Computed values

At the HSE level, the O_N-H_i associate in sinoite (Si2N2O) (remark: the host may rearrange around O_N–H_i(-2); shallow levels aren't counted) shows a lowest stable q of -2 e.
According to HSE, the Ca_Zr-Ge_Zr associate in monoclinic ZrO2 (remark: shallow levels aren't counted) has a lowest stable q of -4 e.
At the HSE level, the Y_Hf-Y_Zr associate in HfZrO4 (space group Pc) (ordered alloy structure) (remark: shallow levels aren't counted) shows a lowest stable q of -2 e.
According to HSE, the As_Si-N_O associate in low quartz (SiO2) (remark: the host may rearrange around As_Si–N_O(-2); shallow levels aren't counted) has a lowest stable q of -2 e.
According to HSE, the Al_La-V_La associate in A-type La2O3 (remark: Al_La–v_La can rearrange into a lower defect; shallow levels aren't counted) has a lowest stable q of -3 e.
At the HSE level, As on Si's site next to P on Ge's site in zinc-blende SiGe (space group F-43m) (an ordered alloy) (remark: As_Si–P_Ge can rearrange into a lower defect; shallow levels aren't counted) shows a lowest stable q of 0 e.
At the HSE level, the N_O-H_i associate in monoclinic Ga2O3 (remark: shallow levels aren't counted) shows a lowest stable q of 0 e.
At the HSE level, a N_i center in m-HfO2 (remark: N_i(-3) can rearrange into a lower defect; the host may rearrange around N_i(-3); N_i can rearrange into a lower defect; shallow levels aren't counted) shows a lowest stable q of -3 e.
At the HSE level, the Be_Ga-P_N associate in wurtzite GaN (remark: Be_Ga–P_N can rearrange into a lower defect; shallow levels aren't counted) shows a lowest stable q of -1 e.
According to HSE, N on O's site next to Y on Ge's site in alpha-quartz GeO2 (space group P3121) (remark: N_O–Y_Ge can rearrange into a lower defect; shallow levels aren't counted) has a lowest stable q of -2 e.
At the HSE level, the B_Ga-Ga_As associate in cubic GaAs (remark: B_Ga–Ga_As(-2) can rearrange into a lower defect; B_Ga–Ga_As can rearrange into a lower defect; shallow levels aren't counted) shows a lowest stable q of -2 e.
At the HSE level, the O_S-V_W associate in tungstenite (WS2) (space group P6_3/mmc) (remark: O_S–v_W(-3) may not be converged; shallow levels aren't counted) shows a lowest stable q of -3 e.
According to HSE, Ge on Al's site in α-Al2O3 (space group R-3c) (remark: some electrons of Ge_Al(-3) may be the host's own; shallow levels aren't counted) has a lowest stable q of -3 e.
According to HSE, a C_O center in rutile SnO2 (remark: shallow levels aren't counted) has a lowest stable q of -1 e.
At the HSE level, the C_N-Mg_Si associate in beta-Si3N4 (space group P6_3/m) (remark: C_N–Mg_Si can rearrange into a lower defect; shallow levels aren't counted) shows a lowest stable q of -3 e.
At the HSE level, the C_B-N_B associate in h-BN (remark: some electrons of C_B–N_B(-2) may be the host's own; shallow levels aren't counted) shows a lowest stable q of -2 e.
According to HSE, the C_O-F_i associate in cubic In2O3 (remark: C_O–F_i(+2) can rearrange into a lower defect; shallow levels aren't counted) has a lowest stable q of 2 e.
According to HSE, the Be_Al-Y_Al associate in w-AlN (remark: shallow levels aren't counted) has a lowest stable q of -1 e.
According to HSE, a N_O center in periclase (MgO) (remark: shallow levels aren't counted) has a lowest stable q of -1 e.